Computed values

| compound | space group | system | method | remark | substitution energy [eV] |
|---|---|---|---|---|---|
| tetragonal SrHfO₃ | I4/mcm, no. 140 | point defect Br_{O} (6-fold site), substituted fraction x = 1/18 | DFT (r2SCAN) | doubtful | 7.32 |